Computed values

Calculations on tetragonal Rb$_2$AuSbI$_6$ in P4/mmm with PBE+D3(BJ) (remark: doubtful: it includes the strain energy of another functional's geometry) yield a formation energy of -0.95 eV per atom.